DFT results

RbMgCrBr6 (P312) was studied in r²SCAN (remark: doubtful), where its me* equals 7.59 m₀.

A (110) film of CaScZnGa (about 7 Å thick, with Mg for the outermost Ca) was studied in GGA-PBEsol, where its computed electronic band gap equals 0.00 eV.

an ordered Mg0.5Zn0.5Te(110) slab (I-42d) (thickness t = 6.7 Å) was studied in GGA-PBEsol, where its surface energy σ equals 0.36 J/m².

Within PET-OMAD-S (machine-learned potential), a neutral Sc_{Al} center in Sc4InAlN6 (Pmm2) (48-atom supercell, elemental reference states) is found to have an E_form of -1.91 eV.

Within GGA-PBEsol, MgCd2Zn2S5 (Cm) is found to have a bulk modulus B of 66 GPa.

HfZrPt2GaBi (I-4) was studied in r2SCAN+D3(BJ)-ATM, where its formation enthalpy equals -0.96 eV per atom.

Within rMS-RPBEl, a Li_{Si} center in HfNi2Si2 (I4/mmm) (with 25% lithium) is found to have a density of states within about 0.4 eV of the Fermi energy of 0.630 states/eV per atom.

A neutral Ir_{Y} center (6-fold site) in Y5Ir3 (Cc) (supercell size: 32 atoms) was studied in HSE, where its density of states within about 0.4 eV of the Fermi energy equals 0.485 states/eV per atom.

Within HSE12, a Cd_{Zn} center in ZnSnPAs (I212121) (1 out of 8) is found to have a computed widest DOS gap near the Fermi level EF of 1.357 eV and a computed energy separation between the highest filled and lowest empty states of 1.357 eV.

A N_{O} center (site 1 of 4) in potassium plumbite (P-1) (1 out of 16) was studied in AK13, where its total spin moment per cell equals 1 μ_B and its max. atomic spin moment ms equals 0.607 μ_B.

Within GGA-PBEsol, a CoPtNi3(11-20) slab (R3m) (thickness t = 3.9 Å) is found to have a computed electronic band gap of 0.00 eV.

Within r²SCAN, a Ba3FeSb2O6(10-10) slab (P-3m1) (thickness t = 15.0 Å) (remark: not the ground state) is found to have a surface energy σ of 0.47 J/m².

Sr3LaFe4O12 (Im-3m) was studied in r²SCAN (remark: doubtful), where its spin polarisation near the Fermi level equals 0.24 %.

Within HSE, a Rh_{Nb} center in C15 NbCo2 (1 out of 8) (remark: doubtful: the cells may be in different spin or electronic states, so their differences needn't come from the stated change) is found to have a substitutional energy of -13.45 eV.

Within GGA-PBEsol, a Zr4CuSe4S4(001) slab (F-43m) (thickness t = 10.4 Å) is found to have a WF of 4.76 eV.

A neutral V_{Sc} center (4-fold site) in Sc4SbS2 (P21/m) (28-atom supercell, elemental reference states) was studied in r²SCAN, where its E_form equals 1.57 eV.

Within GGA-PBEsol, SrPdP (P213) is found to have a frequency of the lowest Γ-point optical mode (negative values denote imaginary frequencies) of 80.78 cm^-1.

Within r²SCAN, a KNaSmTaO5(100) slab (P4/nmm) (thickness t = 11.3 Å) is found to have a max. atomic spin moment ms of 5.002 μ_B.

an Ag2SiTe3(010) slab (P21/c) (thickness t = 10.9 Å) was studied in r²SCAN, where its electron affinity (EA) equals 4.08 eV.

TiNi9Si2 (P4/mmm) was studied in r²SCAN, where its cell length a equals 3.512 Å and its c-axis lattice parameter equals 10.43 Å.

Sr4Pd8Bi3Sb (Fmm2) was studied in r²SCAN, where its average distance d_avg from Sb to the 6 nearest atoms equals 2.715 Å.

A Si_{Al} center (6-fold site) in Sc3Cu2Al7 (C2/m) (1 out of 21) was studied in DFT-LDA, where its density of states within about 0.4 eV of the Fermi energy equals 0.397 states/eV per atom.

A Pt_{Cu} center in Ca3Cu4Ga4 (I-43m) (1 out of 16) was studied in GGA-PBEsol, where its substitutional energy equals -1.36 eV.

Within HSE, a Rb_{Ba} center (10-fold site) in Ba2GeBi2 (C2/m) (1 out of 12) is found to have a computed energy separation between the highest filled and lowest empty states of 0.000 eV.